Crystal	Space group	System	Functional	Trap level Et − Ev (+1/-1) [eV]	Trap depth Ec − Et (+1/-1) [eV]
Bi₃(TeO₆)(BO₃)	P6₃, no. 173	Bi-site Pb	DD-RSH-CAM	1.63	3.21